Calculated properties

rhombohedral Ir₄P₄TeSe₃ (space group #146) was studied in DFT (PBEsol), where its E_form equals -0.6 eV atom⁻¹.

orthorhombic HfSnO₄ (space group #47) was studied in DFT (PBEsol), where its E_form equals -2.7 eV atom⁻¹.